{"compound": "Ba2BiScO6", "space_group": "C2/m", "method": "PBE", "calculated density [g/cm³]": 6.86, "signed distance to the hull of all other phases (positive above) [meV per atom]": -69, "atomization energy per atom [eV atom⁻¹]": 5.32}
{"compound": "IrHf2Ge", "space_group": "P21/m", "method": "PBE", "calculated density [g/cm³]": 13.44, "atomization energy per atom [eV atom⁻¹]": 6.65, "density of states at the Fermi level [per eV per atom]": 0.65}
{"compound": "CsNiAuF6", "space_group": "I-4m2", "method": "r²SCAN+U", "calculated density [g/cm³]": 5.11}
{"compound": "Y3LuH6", "space_group": "F-43m", "method": "r2SCAN", "calculated density [g/cm³]": 5.45, "signed distance to the hull of all other phases (positive above) [meV per atom]": 61, "atomization energy per atom [eV atom⁻¹]": 3.73, "density of states at the Fermi level [per eV per atom]": 0.27}
{"compound": "CuV2O6", "space_group": "P-1", "method": "r2SCAN", "calculated density [g/cm³]": 3.93, "signed distance to the hull of all other phases (positive above) [meV per atom]": -14, "atomization energy per atom [eV atom⁻¹]": 5.49}
{"compound": "Nb2CsO4", "space_group": "Pmm2", "method": "PBEsol", "calculated density [g/cm³]": 5.75, "density of states at the Fermi level [per eV per atom]": 0.53}
{"compound": "LaTe3", "space_group": "Cmcm", "method": "r²SCAN+rVV10", "calculated density [g/cm³]": 6.70, "signed distance to the hull of all other phases (positive above) [meV per atom]": -12, "atomization energy per atom [eV atom⁻¹]": 4.19, "density of states at the Fermi level [per eV per atom]": 0.20, "measured": "density = 6.88 g/cm³ (orthorhombic (pseudotetragonal))"}
{"compound": "Pt3CeB", "space_group": "P4mm", "method": "r2SCAN", "calculated density [g/cm³]": 14.89, "signed distance to the hull of all other phases (positive above) [meV per atom]": -69, "atomization energy per atom [eV atom⁻¹]": 6.41, "density of states at the Fermi level [per eV per atom]": 0.48}
{"compound": "Fe2BaO4", "space_group": "Cmc21", "method": "r²SCAN+U", "calculated density [g/cm³]": 4.77, "signed distance to the hull of all other phases (positive above) [meV per atom]": -28, "measured": "density = 4.806 g/cm³ (orthorhombic, X-ray density, XRD Rietveld refinement)"}
{"compound": "Pm4CaS4", "space_group": "P3m1", "method": "r²SCAN+rVV10", "calculated density [g/cm³]": 5.49, "signed distance to the hull of all other phases (positive above) [meV per atom]": 46, "density of states at the Fermi level [per eV per atom]": 0.31}
{"compound": "AuRbTeO6", "space_group": "Imma", "method": "r2SCAN", "calculated density [g/cm³]": 6.46, "atomization energy per atom [eV atom⁻¹]": 3.41}
{"compound": "Hg2CdO6Se", "space_group": "P-1", "method": "r2SCAN", "calculated density [g/cm³]": 7.35, "signed distance to the hull of all other phases (positive above) [meV per atom]": -26, "atomization energy per atom [eV atom⁻¹]": 2.94}